Simulation summary

| compound | space group | theory | result |
|---|---|---|---|
| Pt2Pd8Rh | C2/m, no. 12 | r2SCAN meta-GGA | magnetic moment on the rhodium atom 1.43 μB; magnetic moment on the platinum atom 0.49 μB |
| PbAg2TlF8 | P2/m, no. 10 | r2SCAN meta-GGA | magnetic moment on the silver atom 0.32 μB |
| CrS2 | R-3m | r2SCAN+rVV10 | magnetic moment on the chromium atom 2.52 μB; magnetic moment on the sulfur atom -0.17 μB |
| bobjonesite (VO(SO4)·3H2O) | - | r2SCAN+U+rVV10 | magnetic moment on the vanadium atom 0.72 μB |
| EuCeOS2 | P4/nmm, no. 129 | r2SCAN meta-GGA | magnetic moment on the cerium atom 0.49 μB; magnetic moment on the europium atom 6.51 μB; magnetic moment on the oxygen atom -0.04 μB |
| Pt6Ni5Hf | Cmmm, no. 65 | r2SCAN meta-GGA | magnetic moment on the hafnium atom -0.07 μB |
| CuRh3Ni2 | C2/c, no. 15 | r2SCAN meta-GGA | magnetic moment on the nickel atom 0.93 μB; magnetic moment on the copper atom 0.13 μB |
| WEuO4 | I41/a, no. 88 | r2SCAN meta-GGA | magnetic moment on the europium atom 6.66 μB; magnetic moment on the tungsten atom 0.06 μB |
| Pu2ThCa3N6 | C2/m, no. 12 | r2SCAN meta-GGA | magnetic moment on the plutonium atom 3.73 μB |
| PaF4 | P-421c, no. 114 | r2SCAN meta-GGA | magnetic moment on the protactinium atom 0.82 μB |
| Ra2CmRuO6 | Fm-3m, no. 225 | r2SCAN meta-GGA | Cm local moment mCm 6.22 μB; magnetic moment on the ruthenium atom -1.53 μB; magnetic moment on the oxygen atom -0.11 μB |
| GdCaNa2F8 | I-4m2, no. 119 | r2SCAN meta-GGA | magnetic moment on the gadolinium atom 6.70 μB; magnetic moment on the fluorine atom -0.11 μB |